Calculations on BaSrTi2O6 (Amm2) with r2SCAN yield a calculated bandgap energy of 2.35 eV. As measured, Ba0.5Sr0.5TiO3 (alloy, Pm-3m) has an optical gap of 3.96 eV (film).

With WC, we obtain for Ga$_3$PAs$_2$ (Imm2, No. 44) an average volume per atom of 22.2 Å³/atom.

Calculations on GaAl3NSb3 (Cm) with PBEsol yield a crystal density of 4.750 g/cm³, a mean NN distance of 2.289 Å, a lattice parameter a of 13.34 Å, a b of 3.972 Å, a cell length c of 7.123 Å and an interaxial angle β in the conventional cell of 100.9 degrees.

Calculations on SnSi$_4$Ge$_5$ (Imm2, No. 44) with r2SCAN yield a harmonic mean of the directional hole effective masses of 0.147 m_e.